DFT results

formula	symmetry	case	method	remark	result
SiGe	Cm, No. 8	neutral silicon vacancy (site 5 of 5), supercell of 30 atoms, under silicon-rich conditions	AM05	doubtful: it includes the strain energy of another functional's geometry	formation enthalpy 2.5 eV
CoPtNi2Si4	Pm, No. 6	silicon-site gallium (site 2 of 4), 12.5% Ga-doped	DFT (r2SCAN)	-	average DOS within approximately ±0.4 eV of the Fermi level 0.280 states/eV per atom